Computed values

compound & space group & case & method & remark & result \\
\hline
Sc2Se & P63mc & - & r2SCAN meta-GGA & - & D(E) averaged from about 0.2 eV below to about 0.2 eV above E$_{F}$ 1.075 states/eV per atom \\
InPt$_{2}$U & I4/mmm, No. 139 & (001) in-plane biaxial strain of +3% & DFT (PBEsol) & - & volume 20 Å³/atom \\
F & I4/m, No. 87 & - & HSE06+D3 & doubtful: two programs disagree under rev-vdW-DF2 & cell parameter a 9.493 Å; cell parameter along the c axis 3.123 Å \\
Ba2Ag2TiSe4S & Cm & - & r2SCAN meta-GGA & - & D(E) averaged from about 0.2 eV below to about 0.2 eV above E$_{F}$ 0.088 states/eV per atom \\
Ni$_{4}$Co$_{5}$Al & P3m1, No. 156 & - & r2SCAN meta-GGA & - & formation energy 0.0 eV atom⁻¹ \\
Ru$_{3}$MnTa$_{2}$ & P4/mmm, No. 123 & - & PBEsol+DMFT & - & largest screened d-shell local moment in the paramagnetic phase 3.801 μB; max. instantaneous d moment 3.925 μB \\
CuHgAlTe3 & Cm & - & DFT (PBEsol) & without LO-TO splitting & top zone-centre optical mode 316 cm⁻¹ \\
Ti2Co5NiAl4 & I4/mmm & +1.5% uniaxial strain along [001] & BLYP & - & computed band gap E$_{g}$ 0.0 eV \\